At the PBEsol on HSE06 geometries level, an interstitial Ag atom in β-silicon nitride (charge state -2, total spin 1/2, point group approx. Cs) (remark: this charge is never the stable one) shows a net spin on all the Ag atoms of 0.14 electrons, a net spin on all the N atoms of 0.37 electrons and a net spin on all the Si atoms of 0.49 electrons.

According to PBEsol on HSE06 geometries, Ag on Ti's site in tetragonal SrTiO3 in I4/mcm (charge -2, spin 1/2, about Ci symmetry) (remark: some of the distortion may be the host's own) has a net spin on all the Ag atoms of 0.45 electrons, a net spin on all the O atoms of 0.48 electrons, a net spin on all the Sr atoms of -0.01 electrons and a net spin on all the Ti atoms of 0.08 electrons.